Calculated properties

monoclinic sodium indium bromide (Na₂In₃Br₅) (No. 12) by r²SCAN+SOC => heat of formation -1.22 eV/atom
hexagonal yttrium vanadium nitride (YVN₂) (No. 194) by r2SCAN meta-GGA => frequency of the lowest Γ-point optical mode (negative values denote imaginary frequencies) 102.1 cm⁻¹
NaScS2 (R3m) by DFT (PBEsol) (remark: without LO-TO splitting) => top zone-centre optical mode 348 cm⁻¹
orthorhombic barium strontium oxide (Ba₂SrO₃) (No. 63) by rigid-ion Morse (force field) => v_t (polycrystal) 2.249 km/s, elastic Debye temperature θ_D 276.9 K
cubic Hf₃In intermetallic (No. 223) by r2SCAN meta-GGA => atomic volume 21.6 Å³ per atom
triclinic InB₄PSb₃As (No. 1) by DFT (PBEsol) => atomic volume 17.8 Å³ per atom
tetragonal Zr₂AgAl intermetallic (No. 139), keeping the Zr₂ZnAl lattice by DFT (PBEsol) => resistivity ρ at 300 K 22.1 uOhm cm
orthorhombic AgMg₃Zn₂ intermetallic (No. 38) by HSE06 hybrid DFT => near-Fermi-level density of states (DOS, window half-width ≈ 0.4 eV) 0.229 states/eV per atom, highest phonon frequency at q = 0 for the cell used in the calculation 283.4 cm⁻¹, E_mix (ref. AgZn₅ and AgMg₅, both P6̄2m) -32.92 meV/atom